First-principles data

crystal & space group & case & method & remark & result \\
\hline
hydroxylated bixbyite In2O3(111) with 3.4 bridging OH/nm² & - & reaction OH* + H2O2 → OOH* + H2O (surface group's replacement), surface supercell of 1.78 nm² & transition-state theory on r2SCAN+rVV10 & not checked against measurements; a higher saddle may lie on the way; the barrier may be largely the molecule's release from another site; the products lie above the transition state; the saddle may be that of another motion & log10 of the rate constant of crossing the barrier in s⁻¹ (from the adsorbed state, 100 °C) 8.0; log10 of the rate constant of crossing the barrier in s⁻¹ (from the adsorbed state, 200 °C) 9.1; log10 of the rate constant of crossing the barrier in s⁻¹ (from the adsorbed state, 300 °C) 9.9; log10 of the rate constant of crossing the barrier in s⁻¹ (from the adsorbed state, 400 °C) 10.4 \\
an O vacancy near the interface of amorphous La2O3 on amorphous HfO2 & - & 2.3 Å into the amorphous La2O3 from interface 1, at a site bonded to 4 La & HISS & one site in one model; not converged with the cell's size; the same calculation in HSE06 missed its lab check & effective correlation energy U (charge -1) 0.50 eV \\
Si(100)-(2×1):H,NH2 with one of each on every dimer and all NH2 along the same edge of the row & - & Si atom (in SiH3; bonded to 3 H, and to Si of the surface) of reacted Si2H6 (split into H5NSi (with NH2 from the slab, with no bond to the surface) and SiH3 (on Si)), surface concentration Γ = 0.85 nm⁻² & r2SCAN+rVV10 & other products may be lower & shortest bond length Si-H 1.48 Å; longest bond length Si-H 1.49 Å; bond length Si-Si (to the surface) 2.34 Å; height above the adsorbate-free surface's top heavy atom 0.4 Å \\
cubic cobalt disilicide & Fm-3m, no. 225 & substitutional Y on the Co site (YCo) & RPBE on r2SCAN geometries & not checked against measurements & solution energy (against bulk Y and bulk Co) 3.73 eV \\
amorphous oxide with a metal composition of In:Ga:Zn = 2:1:3 & - & O atom (neighbours Ga at 1.85 Å (which has 4 O), Zn at 1.99 Å (4 O), Zn at 2.05 Å (4 O), Zn at 2.06 Å (4 O)), defect-free, melt-quenched sample 3 & LAK ΔSCF on r2SCAN geometries & not checked against measurements; a learned potential made the glass & core-level O 1s binding-energy shift (relative to its element's mean in the defect-free film) 0.69 eV \\
clean Ru(0001) & - & C atom (in C6H18HfN3; bonded to 3 H and N; C-N 1.45 Å; one of 5 alike) of the adsorbed product of the step Hf(NMe2)4 → Hf(NMe2)3* + NMe2*, surface concentration Γ = 0.99 nm⁻² & r2SCAN ΔSCF on r2SCAN+rVV10 geometries & not checked against measurements; the product may have lower forms; the hole is probably overscreened in this small cell; a charge-transfer final state, so the main line may lie higher & core-level C 1s binding-energy shift (relative to C bonded to 3 H and N in gaseous Hf(NMe2)4, a mean over 8 such atoms, after adding the adsorbate-free surface's work function) 0.56 eV; final-state (screening) part of the C 1s shift (relative to C bonded to 3 H and N in gaseous Hf(NMe2)4, a mean over 8 such atoms, after adding the adsorbate-free surface's work function) -1.46 eV \\
Al3Hf & I4/mmm & free-standing 3.05 nm thick (112) film, D022 structure, 13 atomic layers, 300 K, current along [1-10] & PBEsol on rescaled r2SCAN geometries & not checked against measurements & ballistic conductance per width 11.8 G₀/nm; ballistic conductance per cross-sectional area 0.299 ×10¹⁵ S/m²; ratio to the bulk's ballistic conductance per area 0.647; ratio to the bulk's conductivity (at the same constant relaxation time) 0.400 \\
hydroxylated (0001) face of La2O3 in the hexagonal phase with an areal density of 10.0 OH per nm² & - & band of the O-H stretch of hydrogen-bonded OH bonded to Hf and two La (one mode per cell) at the reacting site after the step O-HfCl3* + H2O → O-HfCl2(OH)* + HCl (earlier: HfCl4 binds at O-H and loses Cl as HCl), simulation cell of 1.2 nm² & GGA-PBEsol & such values missed their lab check in r2SCAN+rVV10; one of several forms of this termination; the product may have lower forms & harmonic wavenumber 2971 cm-1 \\
cation–anion co-doped tetragonal ZrO2 (P42/nmc) with Al on 3.12% of cation sites and Cl on 1.56% of anion sites & - & fully relaxed, single Zr31AlO63Cl SQS & HSE06 on r2SCAN+rVV10 geometries & not checked against measurements & highest filled level relative to the polar Pca21 phase's (aligned at the anions) -0.02 eV; lowest empty level relative to the polar Pca21 phase's (aligned at the anions) 0.03 eV \\
charge-compensated Ga-doped tetragonal Hf0.75Zr0.25O2 (P42/nmc) with Ga on 12.5% of cation sites and vacancies on 3.12% of O sites & - & fully relaxed, single Hf21Zr7Ga4O62 SQS & GGA-PBEsol & not checked against measurements; the tetragonal cell is distorted, and is tetragonal only on average & mean optical permittivity 5.14 \\
gas-phase metathesis of SiH3N(CH3)2 with Ga(CH3)3 yielding SiH2(CH3)(N(CH3)2) and GaH(CH3)2 & - & - & ωB97X-D3(BJ) & - & Si-C distance (new bond in the first product) 1.87 Å; Si-C Mayer bond order (new bond in the first product) 1.10; Hirshfeld charge on the Si in the first product 0.36 e; Ga-H distance (new bond in the second product) 1.58 Å; Ga-H Mayer bond order (new bond in the second product) 0.94; Hirshfeld charge on the Ga in the second product 0.47 e \\
clean Co(0001) & - & Cl atom (bonded to Ta, and to Co of the surface; one of 2 alike) of intact adsorbed TaCl5, surface concentration Γ = 1.19 nm⁻² & r2SCAN on r2SCAN+rVV10 geometries & - & Bader charge of Cl (ground state) -0.55 e; Bader charge of Cl (with the core hole, counting its charge) -0.03 e; adsorbate's gain of Bader electrons with the core hole (which overstates the charge transfer) 0.71 \\
amorphous oxide of In and Zn in the atomic ratio 2:1 & - & In atom (bonded to 5 O; to 6 O without the defect; 2.06 Å from the defect) at an O vacancy (charge +2; the missing O was bonded to 4 In; nearest metals In at 2.1 Å, In at 2.3 Å, In at 2.5 Å, In at 2.6 Å and In at 3.3 Å) & LAK on r2SCAN geometries & such values missed their lab check, which had only other elements; a learned potential made the glass & quadrupole coupling C_Q of ¹¹⁵In 163 MHz \\
hexagonal niobium(III) nitride & P-6m2, no. 187 & interstitial Au (Au_i) diffusion & r²SCAN & - & Bader charge of Au (at the transition state) -0.28 e; magnetic moment of Au (at the transition state) 0 μB; relaxation volume (at the transition state) 31.2 Å³; shortest Au-N distance (at the transition state) 1.98 Å; shortest Au-Nb distance (at the transition state) 2.38 Å \\
the reaction SiH2I2* → SiH2I* + I* on Co/Si-terminated CoSi(100) precovered with 1.9 (EtCp) per nm² & - & 1.56 nm² cell & harmonic transition-state theory on optB88-vdW//rev-vdW-DF2 & the same calculation in rev-vdW-DF2 missed its lab check on clean surfaces' barriers; the barrier may be too low, as DFT didn't follow the whole path & log10 of the backward rate constant in s⁻¹ (300 °C, per site at unit coverages) 0.2; log10 of the reaction probability per collision from the gas (300 °C, if the layer doesn't block it) 0.0 \\
amorphous oxide with a metal composition of In:Ga:Zn = 1:3:6 & - & O atom (bonded to 4 Zn; 3.22 Å from the defect) at interstitial H (charge -1; as a hydroxyl; nearest metals Zn at 2.4 Å, Ga at 2.4 Å, Zn at 2.5 Å, Zn at 2.6 Å and Ga at 2.6 Å) & HSE06 on r2SCAN geometries & such values missed their lab check; a learned potential made the glass; metals trap two of the electrons, and in HSE06 such forms are almost never as stable as charge +1; includes a lasting rearrangement of the glass; the sign means little, as η is near 1 & quadrupole coupling C_Q of ¹⁷O -2.39 MHz \\
amorphous oxide of In and Zn in the atomic ratio 1:5 & - & O atom (of a hydroxyl; neighbours Zn at 2.01 Å (which has 4 O), Zn at 2.10 Å (5 O), Zn at 2.11 Å (4 O); H at 0.974 Å; 0.97 Å from the defect) at interstitial H (charge -1; as a hydroxyl; nearest metals Zn at 2.4 Å, Zn at 2.4 Å, Zn at 2.6 Å, Zn at 2.8 Å and In at 2.9 Å) & r²SCAN & not checked against measurements; a learned potential made the glass; it may ionize in a larger cell; metals trap two of the electrons, and in HSE06 such forms are almost never as stable as charge +1; without the cell's charged background, about 0.2 eV higher per unit of positive charge; with the core hole its sign may differ & initial-state O 1s binding-energy shift (relative to its element's mean in the defect-free film) 0.99 eV; initial-state O 1s binding-energy shift (relative to the same atom without the defect) 1.11 eV \\
fluorinated bixbyite Y2O3(111) slab with 3.1 bridge-site F atoms per nm² of surface & - & O atom (in ClMoO2; bonded to Mo) of reacted MoO2Cl2 (split into ClMoO2 (on O and Y) and Cl (on Y)), surface concentration Γ = 0.52 nm⁻² & r2SCAN ΔSCF on r2SCAN+rVV10 geometries & its lab check passed, but had no case like this; other products may be lower; less sure, as electrons probably drifted into a level that the hole pulls down & core-level O 1s binding energy (from the vacuum level of the adsorbate-free surface, calibrated to one measured line) 536.28 eV; core-level O 1s binding-energy shift (relative to the substrate's own line) 2.31 eV; final-state (screening) part of the O 1s shift (relative to the substrate's own line) -0.09 eV \\
hexagonal Ta2AlC & P63/mmc, no. 194 & B interstitial (B_i), B on the C site with the host atom pushed off it, p(B2H6) = p(H2) = 1 bar, assuming no compound formation & r2SCAN+rVV10 on rescaled r2SCAN geometries & not checked against measurements; the lowest interstitial has a host atom off its site, which may take a high barrier to reach; in the undisturbed crystal it would dissolve less, bind to vacancies more strongly and perhaps move faster & log10 of the solubility in B atoms per host atom (100 °C) -5.8 \\
amorphous oxide of In and Zn in the atomic ratio 5:1 & - & O atom (bonded to 2 In and 2 Zn; 3.20 Å from the defect) at interstitial H (charge +1; as a hydroxyl; nearest metals Zn at 2.5 Å, Zn at 2.5 Å, In at 2.7 Å, In at 2.7 Å and In at 2.8 Å) & LAK on r2SCAN geometries & such values missed their lab check; a learned potential made the glass & quadrupole coupling C_Q of ¹⁷O 3.96 MHz \\
hexagonal vanadium(III) nitride & P-6m2, no. 187 & vacancy-assisted Mo migration, substitutional on the V site, paired with a V vacancy, chemical potentials limited by the elemental phases or spontaneous vacancy formation, competing compounds neglected & RPBE on r2SCAN geometries & the same calculation in r2SCAN missed its lab check; diffusion in real samples may be far faster & activation energy of diffusion with equilibrium vacancies (V-rich) 6.42 eV; activation energy of diffusion with equilibrium vacancies (N-rich) 4.48 eV \\
HfSiO4 & I41/amd & Y on Hf's site next to Y on Hf's site, charge 0, spin 1, about C2h symmetry, nucleus: O with 1 Si at 1.61 Å, 1 Y at 2.20 Å and 1 Hf at 2.23 Å, 2.91 Å from the atom with the most spin, mean of 4 alike & PBEsol on HSE06 geometries & the sign means little, as η is near 1 & quadrupole coupling eQVzz/h of ¹⁷O 2.02 MHz \\
6-layer WSe2 with AbA BcB CaC AbA BcB AbA stacking & - & stacking sequence read from the bottom up, capital letters denote anions & rev-vdW-DF2 & not checked against measurements; sensitive to the choice of valence shells & spacing between the facing atomic planes of layers 1 and 2 (from the bottom) 3.182 Å; spacing between the facing atomic planes of layers 2 and 3 (from the bottom) 3.183 Å; spacing between the facing atomic planes of layers 3 and 4 (from the bottom) 3.185 Å; spacing between the facing atomic planes of layers 4 and 5 (from the bottom) 3.183 Å; spacing between the facing atomic planes of layers 5 and 6 (from the bottom) 3.182 Å \\
rhombohedral indium gallium zinc oxide & R3m, no. 160 & decohesion between adjacent (0001) planes, cation-ordered R3m, cut at an interlayer spacing of 1.96 Å, O termination opposite Ga plus O termination & r²SCAN & on a k-mesh that may miss the band edges & calculated band gap (at a rigid opening of 0.15 Å) 1.36 eV; calculated band gap (at a rigid opening of 0.3 Å) 0.93 eV; calculated band gap (at a rigid opening of 0.45 Å) 0.49 eV; calculated band gap (at a rigid opening of 0.5 Å) 0.34 eV; calculated band gap (at a rigid opening of 0.6 Å) 0.11 eV; calculated band gap (at a rigid opening of 0.8 Å) 0.00 eV \\